When Rb2KUCl6 (C2/m, No. 12) is calculated with r2SCAN+U, the μ_0M_s is 0.099 T. We ran r2SCAN+rVV10 on KCaAsO4·8H2O (Amm2, No. 38) and found that its occupation n_4p per As atom is 1.2, its As 4p-band center vs. VBM (occupied states) is -3.60 eV, its occupation n_2p per O atom is 5.0 and its O 2p-band center vs. VBM (occupied states) is -2.54 eV. We ran r2SCAN on BiTiS2 (R-3m, No. 166) and found that its Bi-site V_zz is 67.5 ×10²¹ V/m², its bismuth electric field gradient (EFG) asymmetry parameter is 0.00, its magnitude of C_Q(Bi) is 688 MHz, its highest-frequency Bi NQR line is 115 MHz, its Ti-site V_zz is -2.82 ×10²¹ V/m² and its titanium electric field gradient (EFG) asymmetry parameter is 0.00. We ran r2SCAN+rVV10 on Tl2HgI8 (C2/m, No. 12) and found that its nearest-neighbour bond length d(Tl–I) is 2.76 Å and its nearest-neighbour bond length d(Hg–I) is 2.98 Å. When Ti4GaSbN2 (P-6m2, No. 187) is calculated with r2SCAN, the nearest-neighbour bond length d(Ti–N) is 2.10 Å, the nearest-neighbour bond length d(Ti–Ga) is 2.80 Å and the nearest-neighbour bond length d(Ti–Sb) is 2.84 Å. We ran r2SCAN on Co4ZnGe6 (I-42m, No. 121) (remark: metallic, and in good metals electrons carry most of the heat) and found that its bulk-to-shear modulus ratio is 1.93, its longitudinal wave velocity is 5.63 km/s, its transverse elastic wave velocity v_t is 3.11 km/s, its average acoustic velocity is 3.47 km/s, its Θ_D is 425 K and its minimum phonon thermal conductivity is 1.1 W m⁻¹ K⁻¹. When Pu2Sc2CBi2 (I4/mmm) is calculated with r2SCAN, the absolute local spin moment on Pu including SOC is 4.54 μB, the absolute local spin moment on Sc including SOC is 0.18 μB, the absolute local spin moment on C including SOC is 0.19 μB and the total spin mag. moment incl. SO coupling is 11.65 μB per formula unit. We ran r2SCAN on Ca3CuAl4 (Pmmn, No. 59) and found that its reflectance at 450 nm is 49 %, its reflectance at 550 nm is 56 %, its reflectance at 633 nm is 57 % and its reflectance at 650 nm is 58 %. When TiVPt2 (P4/mmm, No. 123) is calculated with r2SCAN, the worst-axis resistivity scaling figure of merit ρ_0 × λ is 17.1 ×10⁻¹⁶ Ω m². When Li2CaZrF8 (I-4, No. 82) is calculated with r2SCAN, the volume is 11.4 Å³ per atom. We ran r2SCAN on Ti2WSn (P4/mmm, No. 123) and found that its elastic shear modulus is 66.3 GPa, its Young's modulus is 174 GPa, its Poisson ratio (ν) is 0.32, its crystal density is 9.60 g/cc, its bulk modulus is 157 GPa and its universal elastic anisotropy index is 0.34. When CsPaBr4 (C2/m, No. 12) is calculated with r2SCAN+rVV10, the μ_0M_s is 0.10 T. We ran HSE06 on LiCrV(P2O7)2 (P1, No. 1) and found that its max abs(m) in Cr atomic spheres is 2.44 μB and its max abs(m) in V atomic spheres is 0.80 μB. When La5SiTe4 (I4/m, No. 87) is calculated with r2SCAN+rVV10, the interband part of Im ε(ω) at a photon energy of 3 eV is 5.9 and the interband part of Im ε(ω) at a photon energy of 5 eV is 10. We ran r2SCAN+rVV10 on Ba2ScSb2 (Ibam) and found that its nearest-neighbour bond length d(Sc–Sb) is 2.89 Å and its nearest-neighbour bond length d(Ba–Sb) is 3.51 Å. We ran r2SCAN on MgIrIn (P4_2/mmc, No. 131) (remark: metallic, and in good metals electrons carry most of the heat) and found that its bulk-to-shear modulus ratio is 1.93, its longitudinal wave velocity is 4.58 km/s, its transverse elastic wave velocity v_t is 2.54 km/s, its average acoustic velocity is 2.83 km/s, its Θ_D is 308 K and its minimum phonon thermal conductivity is 0.72 W m⁻¹ K⁻¹.